Computed values

compound	case	functional	remark	E(singlet) − E(triplet) [eV]
gaseous RhOCl2⁺	triplet, cation of: dichlorooxorhodium	PBE0-D3(BJ)//ωB97X-D3(BJ)	a ground state's spin is unsure	0.09